Calculated properties

Task: estimate the DFT-r2SCAN result for a pair of Ga_Pt and Pt_Ga antisite defects in Pt3Ga7 (Im-3m) (charge: 0).
Answer: formation energy of a close antisite pair 1.98 eV

Task: estimate the DFT-HSE06 result for substitutional Al on the Zn site in MgHgZn2Se4 (I-42m).
Answer: (+/0) donor level above the valence band 1.96 eV and (+/0) donor level below the conduction band 0.02 eV

Q: What does PBE0 give for O vacancy in Si2N2O (Cmc21)?
A: The (2+/0) transition level above the valence band is 1.72 eV, the (0/-) acceptor level above the valence band is 6.15 eV and the (-/2-) double acceptor level above the valence band is 6.66 eV.

Task: estimate the r²SCAN+rVV10 result for Ag3InGa2Se6(110) (I-4) (terminated by 3 Se over Ag3In2Ga, from the bulk band edges).
Answer: E_vac − E_CBM 4.97 eV